DFT results

r2SCAN run on Hf4Zr2TiN8 (space group I4/mmm) finished: net magnetic moment μ = 0.00 μB/atom
PBEsol run on TiSiAs (space group P4/nmm) finished: rigidity modulus = 105 GPa, elastic modulus = 251 GPa
r2SCAN run on red lead (Pb3O4) finished: D_calc = 8.67 g/cm^3, energy relative to competing phases = -26 meV per atom, cohesive energy of the solid = 4.00 eV/atom [measured: density 8.9 g/cm³ (minium, tetragonal), cohesive energy 3.3927 eV per atom (tetragonal, 0 K)]
r2SCAN+rVV10 run on (001) Li2In5As3Te4 surface (space group I-4m2) finished: χ (semilocal DFT) = 3.52 eV, semilocal ionisation potential IP = E_vac − E_V = 4.34 eV
r2SCAN+rVV10 run on NbVO5 (space group Pnma) finished: D_calc = 3.82 g/cm^3, energy relative to competing phases = 28 meV per atom, cohesive energy of the solid = 6.42 eV/atom
r2SCAN run on Mn2AlTe4 (space group Pnma), elements: metals finished: lowest E_f (antisite pair) = 0.50 eV
revTPSS run on Hf2Sb2N (space group P-3m1) finished: atomic volume = 19.8 A^3/atom
r2SCAN+rVV10, quasi-harmonic to first order run on BaRh2Sb2 (space group C2/c) finished: direction-averaged linear expansion coefficient α_L(300 K) computed with the r2SCAN functional = 10.3 ×10⁻⁶ K⁻¹, mean α_L (r²SCAN, 300–1000 K) = 10.5 ×10⁻⁶ K⁻¹, thermodynamic Gruneisen parameter γ_th at T = 300 K from the r2SCAN meta-GGA = 1.05, r2SCAN thermal pressure coefficient at 300 K = 1.72 MPa/K
RPBE run on (131) Sc3SiTe2 surface (space group C2/m) (remark: on (131), next to Sc and Si) finished: RPBE energy barrier for dissociative chemisorption of N2(g) = 0.96 eV, RPBE dissociative adsorption energy of N2 (adjacent fragments) = -1.71 eV
HSE06 with spin-orbit coupling where it matters, over all directions run on cadmium aluminum oxide (space group R-3m) finished: CBM effective mass = 0.33 mₑ
r2SCAN run on Sr2Ti6N9 (space group P-31m) finished: net magnetic moment μ = 0.00 μB/atom
r2SCAN run on Ta8Au3C4 (space group P-3m1) finished: rigidity modulus = 104 GPa, elastic modulus = 273 GPa